DFT results

Ba<sub>2</sub>NiAs<sub>2</sub> (Pbam) by DFT (r2SCAN) => maximum local magnetic moment 0.59 μ_B, net magnetization 0.00 T, min(E<sub>non</sub>-FM) − E<sub>FM</sub> -16 meV per magnetic atom
YZr2Te3 (P-6m2) by r2SCAN+rVV10 (remark: the magnetic order is undecided) => maximum local magnetic moment 0.27 μ_B, net magnetization 0.06 T, absolute DOS spin polarization at E<sub>F</sub> 61 %
Ag2MgI4 (I-42m) by the RPA on the volume (on r2SCAN's orbitals) => RPA equilibrium volume 36.59 A^3/atom
Y<sub>3</sub>N (P3m1) by DFT (r2SCAN) (remark: the magnetic order is undecided) => maximum local magnetic moment 0.43 μ_B, net magnetization 0.16 T, absolute DOS spin polarization at E<sub>F</sub> 15 %, min(E<sub>non</sub>-FM) − E<sub>FM</sub> 0.0 meV per magnetic atom
Mn<sub>2</sub>Al<sub>9</sub> (C2/m), double counting: fixed, bands: r2scan, kelvin: 600 by r2SCAN+DMFT at 600 K with a fixed double counting, paramagnetic => band gap of the paramagnetic state from DMFT 0.0 eV
BaIr<sub>2</sub>S<sub>4</sub> (P2<sub>1</sub>/m), spin-unpolarized by DFT (r2SCAN) => density ρ 6.84 g/cm³, crystal binding energy relative to isolated atoms 5.05 eV atom⁻¹
Ca<sub>3</sub>AsP (R3c) by the RPA on formation and cohesion (on r2SCAN's orbitals) (remark: from grey As) => E<sub>f</sub> (RPA) -1.22 eV atom⁻¹
TlH<sub>3</sub>Br<sub>4</sub> (R-3c) by r2SCAN+rVV10 => V/N 24.5 A^3/atom
CdCr3S4 (Pmn21), (120) surface by DFT (r2SCAN) (remark: perhaps lowered by a distortion) => surface energy per unit area 0.46 J/m²
ZrSnSiO<sub>6</sub> (Pmna) by r2SCAN+rVV10 => magnetic moment per atom 0.00 μ_B/atom
FeRu<sub>4</sub>Al<sub>3</sub> (P4/mmm) by DFT (LDA) => GBT spin-spiral twist rate 0 ° per nm
Th<sub>2</sub>Mn<sub>2</sub>In (Cmmm), double counting: fixed, bands: r2scan, kelvin: 600 by r2SCAN+DMFT at 600 K with a fixed double counting => smaller of the magnetic-ion shares of the valence and conduction band edge states in DMFT, taken as 0 when no gap exists or a wide band sets it 0.00 %
Cu2NbO3 (P4/nmm) by DFT (r2SCAN) => density ρ 6.88 g/cm³, energy relative to the most stable decomposition products 356 meV per atom, crystal binding energy relative to isolated atoms 5.25 eV atom⁻¹, D(E<sub>F</sub>) 0.08 per eV per atom
CaZnSn<sub>2</sub> (Cmcm) by DFT (r2SCAN) => magnetic moment per atom 0.00 μ_B/atom
ScTiMn<sub>3</sub>Fe (C2/m) by DFT (r2SCAN) => V/N 14.7 A^3/atom
Ni<sub>3</sub>V<sub>2</sub>O<sub>6</sub> (C2/m) by DFT (r2SCAN) => magnetic moment per atom 0.00 μ_B/atom